When the (010) facet of Ge5Si (Imm2) (18.2-Å-thick slab passivated with hydrogen) is calculated with DFT (PBE), the surface energy referenced to the bulk and molecular H2 is 0.356 J/m².
We ran PBE+D3 on the (0001) facet of ordered Sn0.5Ge0.5 (R-3m) (14.1-Å-thick slab passivated with hydrogen) (remark: doubtful: it includes the strain energy of another functional's geometry) and found that its surface energy referenced to the bulk and molecular H2 is 0.534 J/m².